* Co8Al3C (space group P422): r2SCAN meta-GGA density of states within about 0.4 eV of the Fermi level 0.655 states/eV per atom, spin polarisation near the Fermi level -64.31 %, largest spin moment on one atom 1.543 μB